Boltzmann equation in PET-MAD, on a structure that the potential relaxed and DFT didn't predicts that TaAl2LiO6 [No. 146] (temperature: 300, grain: 20) has a share of the lattice thermal conductivity that is tunnelling between modes at 300 K by the Boltzmann equation in a learned potential of 7.19 %, a share of the heat-carrying phonons' scattering that is by four-phonon collisions at 300 K by the Boltzmann equation in a learned potential of 3.3 %, a free path beyond which half of the heat is carried at 300 K by the Boltzmann equation in a learned potential of 27.6 nm, a lattice thermal conductivity along a at 300 K by the Boltzmann equation in a learned potential of 6.95 W/(m K), a lattice thermal conductivity along b at 300 K by the Boltzmann equation in a learned potential of 6.95 W/(m K) and a lattice thermal conductivity along c at 300 K by the Boltzmann equation in a learned potential of 6.40 W/(m K).

r2SCAN+U with independent particles and r2SCAN+U's gap, where absorption reaches 1 per μm predicts that VNbLaSrO6 [No. 7] (remark: by direct transitions alone, 0.33 eV above the indirect gap) has a photon energy at which absorption reaches 1 per μm of 1.30 eV.